Simulation summary

Formula; Symmetry; System; Method; Remark; Result
Al(111) at a terrace loading of 0.9 H/nm²; -; etch step *Al + *H → AlH(g) (the Al is an adatom, and takes H from the terrace), lateral cell area of 1.10 nm²; transition-state theory on rev-vdW-DF2//r²SCAN+rVV10; "not checked against measurements; the products lie above the transition state; the saddle may be that of another motion"; log10 of the rate constant of crossing the barrier in s⁻¹ (25 °C) 11.7
hydroxylated monoclinic ZrO2(-111), with 4.5 bridging OH per nm²; -; "surface O atom (bonded to Zr, and to Zr of the adsorbate; 0.3 Å above the adsorbate-free surface's top heavy atom) beside the adsorbed product of the step (O)2Zr(C5H5)(NMe2)* + H2O → (O)2Zr(C5H5)(OH)* + HNMe2 (earlier: ZrCp(NMe2)3 binds at O-H and loses NMe2 as HNMe2, then the grafted group loses NMe2 as HNMe2 to another O-H), coverage 0.75 per nm²"; r²SCAN ΔSCF on r²SCAN+rVV10 geometries; "its lab check passed, but had no case like this; the product may have lower forms"; "core-level O 1s binding energy (from the vacuum level of the adsorbate-free surface, calibrated to one measured line) 534.00 eV; core-level O 1s binding-energy shift (relative to the substrate's own line) -0.67 eV; initial-state part of the O 1s shift (relative to the substrate's own line) -0.61 eV; final-state (screening) part of the O 1s shift (relative to the substrate's own line) -0.06 eV"
the gas-phase dissociation Ni(CO)3(N2)⁺ → Ni(CO)2(N2) + CO⁺; -; -; ωB97M-V//ωB97X-D3(BJ); "not checked against measurements; far from the other functionals; the double hybrid and the other functionals disagree"; dissociation energy at 0 K 7.78 eV
RuO4 on amorphous Si3N4 bearing NH2 and NH at 4.3 and 4.3 per nm², respectively; -; molecular adsorbate, areal density 0.86 nm⁻²; RPBE-D3//r²SCAN+rVV10; "not checked against measurements; one small patch, and a learned potential made the glass; the surface is metastable, as it has a lower form; a bond of the surface opens"; adsorption energy (negative if bound) -0.77 eV
V_O with added H near the a-SiO2/a-InGaZnO4 interface (model 2); -; distance from interface 1 into the amorphous SiO2: 0.4 Å; HISS; "one site in one model; one charge is only metastable; includes a wider rearrangement of the stack; the same calculation in HSE06 missed its lab check"; "transition level above valence band of amorphous InGaZnO4 (+1/0) 5.10 eV; transition level above valence band of amorphous InGaZnO4 (+1/-1) 4.18 eV"
Al(C2H5)3F(ads) → Al(C2H5)2F(ads) + C2H5(ads) on mixed-terminated (Al/Rh) RhAl(110); -; -; harmonic transition-state theory on optB88-vdW//rev-vdW-DF2; the same calculation in rev-vdW-DF2 missed its lab check on barriers; log10 of the backward rate constant in s⁻¹ (300 °C, per site at unit coverages) 6.5
thermal ALD growth of CoAl (Co(acac)3 → AlI3 → H2) on CoAl(110) with Al/Co termination; -; doses: 10 Pa for 2 s then 100 Pa for 10 s then 100 Pa for 10 s, with 5 s purges, acac: acetylacetonate; a mean-field microkinetic model on rev-vdW-DF2 (worse than guessing on published processes); "this model missed its lab check; the model has no sink for the precursor's carbon, so any that stays limits growth; no growth of CoAl, with solid Al2O3 favoured; that may be false, as this functional puts deposition too far uphill"; "net Al growth per cycle (100 °C) 0.00 atoms/nm²; net Co growth per cycle (100 °C) 0.00 atoms/nm²; net Al growth per cycle (200 °C) 0.00 atoms/nm²; net Co growth per cycle (200 °C) 0.00 atoms/nm²"
β-yttrium trialuminide; -; r2SCAN-optimized geometry; GGA-PBEsol; -; "ballistic conductance per area (across the (0001) plane) 0.404 ×10¹⁵ S/m²; ballistic conductance per area (across the (10-10) plane) 0.386 ×10¹⁵ S/m²; ballistic conductance per area (across the (11-20) plane) 0.391 ×10¹⁵ S/m²; ballistic conductance per area (across the (10-11) plane) 0.392 ×10¹⁵ S/m²"
SiHI2 + HCl abstraction channel of the gas-phase Cl + SiH2I2 reaction; -; -; CCSD(T)//ωB97X-D3(BJ); -; reaction enthalpy at 298 K -61.8 kJ/mol
B(CH2)(CH3)2 + H2 abstraction channel of the gas-phase H + B(CH3)3 reaction; -; -; ωB97M-V//ωB97X-D3(BJ); -; "Eckart tunneling factor at the highest transition state (100 °C) 3.9; Eckart tunneling factor at the highest transition state (200 °C) 2.3; Eckart tunneling factor at the highest transition state (300 °C) 1.8; Eckart tunneling factor at the highest transition state (400 °C) 1.5"
TiO2 in the rutile structure; -; (101) film strained 50% of the way to the lattice of RuO2, space group P21/c, the ideal rutile cell's axes; r²SCAN+rVV10; "this method missed its lab check; r2SCAN+rVV10 missed a lab check of how strain shifts anatase's soft mode; undoped rutile TiO2 comes out much too soft"; "soft-mode frequency along a 113 cm-1; soft-mode frequency along b 131 cm-1; soft-mode frequency along c 113 cm-1; soft-mode share of the ionic permittivity along a 0.65; soft-mode share of the ionic permittivity along b 0.96; soft-mode share of the ionic permittivity along c 0.46"
polar orthorhombic (space group No. 29) HfO2 with Sn on 3.12% of cation sites and uncompensated V_O on 1.56% of the O sublattice; -; fully relaxed, one Hf31SnO63 SQS, uniform switching through the tetragonal P4_2/nmc structure; r²SCAN; not checked against measurements; "switching barrier 74.0 meV per formula unit; energy of the reversed state relative to the start, with the dopants left in place 28.9 meV per formula unit; spontaneous polarization (half the charge switched along c) 47.9 μC/cm²"
gaseous Hf(NMe2)3(OiPr); -; name: tris(dimethylamido)(isopropoxo)hafnium; binary-encounter-Bethe (BEB) theory on Hartree-Fock orbitals with an ωB97M-V threshold; "not checked against measurements; Hartree-Fock's electronic state may differ from DFT's"; "electron-impact ionization rate coefficient (Maxwellian electrons, kT = 2 eV) 1.1e-15 m³/s; electron-impact ionization rate coefficient (Maxwellian electrons, kT = 3 eV) 7.4e-15 m³/s; electron-impact ionization rate coefficient (Maxwellian electrons, kT = 5 eV) 4.6e-14 m³/s; electron-impact ionization rate coefficient (Maxwellian electrons, kT = 10 eV) 2.4e-13 m³/s"
reaction Ru(acac)2(CO)2* + O* → Ru(CH3C(O)CHC(CH2)O)(acac)(CO)2* + OH* on Ru(10-15); -; acac: acetylacetonate; optB88-vdW//rev-vdW-DF2; "the same calculation in rev-vdW-DF2 missed its lab check; a lower path, on which other bonds change too, may exist"; activation barrier from the separately adsorbed reactants 1.45 eV
interstitial O in amorphous In-Ga-Zn oxide (In:Ga:Zn = 5:1:6); -; at a site where it rests at charge 0 as a peroxide ion, with O bonded to Zn at 1.97 Å, Zn at 1.99 Å, and O bonded to In at 2.15 Å, In at 2.24 Å; HISS; "a learned potential made the glass; not checked against measurements, and a related check on crystals missed; one site in one model"; "transition level below conduction band (0/-2) 0.79 eV; transition level above valence band (0/-2) 2.31 eV"
conversion of the ring species cyclo[CCHCHCHCH]* to cyclo[CCCHCHCH]* with release of H* onto Mo(110); -; -; harmonic transition-state theory on RPBE//rev-vdW-DF2; -; "log10 of the forward rate constant in s⁻¹ (200 °C) 8.1; log10 of the forward rate constant in s⁻¹ (300 °C) 9.0; log10 of the forward rate constant in s⁻¹ (400 °C) 9.7; log10 of the backward rate constant in s⁻¹ (300 °C, per site at unit coverages) 3.8"
gaseous Ru(N2); -; name: (dinitrogen)ruthenium; ωB97M-V//ωB97X-D3(BJ); the singlet is spin-contaminated, so the true gap is probably about twice this; electronic energy of the singlet relative to the triplet 0.30 eV
amorphous phase of In-Ga-Zn-O with 5:1:3 cation stoichiometry; -; O atom (neighbours In at 2.09 Å (which has 6 O), In at 2.11 Å (6 O), In at 2.24 Å (6 O), In at 2.25 Å (6 O)), undefected host, quenched structure no. 1, broadening width 1 eV, energies corrected to reproduce the experimental peak in ZnO; r²SCAN with a full core hole; "not checked against measurements; a learned potential made the glass"; "peak cross-section of the O K-edge absorption (1st of 3 peaks) 1.08 Mb; peak cross-section of the O K-edge absorption (2nd of 3 peaks) 0.71 Mb; peak cross-section of the O K-edge absorption (3rd of 3 peaks) 0.72 Mb"
a single Mo adatom on Cu(111) with Au in a quarter of its top layer; -; -; r²SCAN+rVV10; "this method missed its lab check on metal adatoms; the added element's arrangement is assumed"; adsorption energy from the free atom (negative if bound) -2.597 eV
gaseous TaF3(OH); -; name: trifluoro(hydroxo)tantalum; ωB97M-V without VV10//ωB97X-D3(BJ); not checked against measurements; mean static electronic polarizability 6.81 Å³
substitutional aluminum at the Zr site in the 180° polarization domain wall lying on (100) in Pca2_1 ZrO2; -; with the tetragonal pattern reversed and the polar layers in register, charge -1, defect at (0, 0, 0) of the non-polar parent's cell, one defect per 51 Å² of wall; LDA on r²SCAN+rVV10 geometries; "not checked against measurements; the wall slides freely from some places; the wall is held partway through a step, so it depends on the defects' spacing; uncorrected for its images' field, which can attract the wall"; binding energy to the wall (positive if they attract) 0.300 eV
amorphous In2O3; -; "In atom (bonded to 6 O; 3.16 Å from the defect) at interstitial H (charge -1; as a hydroxyl; nearest metals In at 2.6 Å, In at 2.7 Å, In at 2.7 Å, In at 3.2 Å and In at 3.2 Å)"; LAK on r²SCAN geometries; "such values missed their lab check, which had only other elements; a learned potential made the glass; it may ionize in a larger cell; metals trap two of the electrons, and in HSE06 such forms are almost never as stable as charge +1; includes a lasting rearrangement of the glass"; quadrupole coupling C_Q of ¹¹⁵In -129 MHz
reaction Ir(CH3C(O)CC(CH3)O)(acac)2* → Ir(acac)2* + CH3C(O)CC(CH3)O* on Ir(211); -; acac: acetylacetonate; r²SCAN+rVV10//rev-vdW-DF2; "the same calculation in rev-vdW-DF2 missed its lab check; the barrier may be too low, as DFT didn't follow the whole path"; activation barrier from the adsorbed reactant 0.32 eV
first intermediate in the aqueous cleavage of the Si-N bond of Si(OH)-NH at a corner of the cage Si4(NH)6, whose other corners bear H (a cluster model of silicon nitride) by F⁻; -; "3 further explicit waters, etchant at 1 mol/L, associative path; at this point: adduct"; ωB97M-V/SMD//B3LYP-D4; -; "Si-N Wiberg bond order (bond to the leaving group) 0.57; intrinsic atomic orbital charge on the central Si 1.76 e; intrinsic atomic orbital charge on the leaving N -1.16 e; Si-F Wiberg bond order (new bond) 0.40"
Ni_Se defect in a free-standing 1T-PtSe2 monolayer; -; -; HSE; such sites, shapes and spins missed their lab check; "net spin moment (charge -2) 2 μB; distance from the Ni atom to its nearest neighbour, Pt (charge -2) 2.44 Å; Bader charge of the Ni atom (charge -2) 0.61 e"
adsorbed cyclo-C(CHCH)CHCHCHCH on the (211) surface of rhodium; -; -; r²SCAN+rVV10//rev-vdW-DF2; "the same calculation in rev-vdW-DF2 missed its lab check; the slab's lower magnetic state isn't used"; formation energy (against CH4(g) and H2(g)) 6.26 eV
gas-phase reaction SiCl3(NEt2) → SiCl2(NEt2) + Cl; -; -; a collision-limit estimate on PBE0-D3(BJ); not checked against measurements; "log10 of an upper bound on the high-pressure rate constant in s⁻¹ (200 °C) -32.3; log10 of an upper bound on the high-pressure rate constant in s⁻¹ (300 °C) -23.7; log10 of an upper bound on the high-pressure rate constant in s⁻¹ (400 °C) -17.6"
InGaZnO4 (R3m) with Zr on 6.25% of the Ga sites (7.7×10²⁰ cm⁻³); -; crystal with Ga and Zn in separate layers, periodic array of neutral dopants, at the undoped r2SCAN lattice, no spin-orbit coupling; TASK on r²SCAN geometries; not checked against measurements; "shift of the valence band edge on doping (aligned at the host's cores) -0.028 eV; spectral weight kept by the valence band edge 96 %; share of the valence band edge on Zr 0.1 %; shift of the conduction band edge on doping (aligned at the host's cores) 0.009 eV; spectral weight kept by the conduction band edge 98 %; share of the conduction band edge on Zr 0.5 %"
CO adsorbed on Co/Si-terminated CoSi(100) precovered with 9.4 SiCl per nm²; -; 1.17 nm² cell; rev-vdW-DF2; the layer rearranges into a higher form than its reference, and a lower one may exist; "net Bader charge on the adsorbate -0.26 e; work function change on adsorption -0.01 eV; highest harmonic wavenumber of the adsorbate 1990 cm-1"
cubic yttrium oxide; No. 206; N at the O position, charge -1, C1 symmetry, atom: the defect's N, with 4 Y as neighbours; r²SCAN; -; "single-atom (Einstein) wavenumber (stiffest axis, with all other atoms held) 602 cm-1; single-atom (Einstein) wavenumber (middle axis, with all other atoms held) 491 cm-1; single-atom (Einstein) wavenumber (softest axis, with all other atoms held) 457 cm-1"
In on Al's site near the interface of amorphous Al2O3 on amorphous InGaZn4O7; -; 5.3 Å into the amorphous Al2O3 from interface 1, at a site bonded to 4 O, Fermi level at the VBM of amorphous InGaZn4O7, against tetragonal In and fcc Al; HISS; "one site in one model; a hybrid's energy for a metal is a doubtful reference; not checked against measurements"; formation energy (charge 0) 4.48 eV
4H-SiC; P63mc; vacancy of C next to a vacancy of Si, 4H polytype, charge +1, spin 3/2, on the hexagonal site of C and the hexagonal site of Si, about C3v symmetry, nucleus: Si with 4 C at 1.88 to 1.89 Å, 3.58 Å from the atom with the most spin, mean of 3 alike; HSE; "a state with opposed spins is lower; not HSE06's ground state; the isotropic part lacks core polarization"; "isotropic ²⁹Si hyperfine coupling a 0.72 MHz; axial ²⁹Si hyperfine coupling b (A∥ = a + 2b) -0.11 MHz"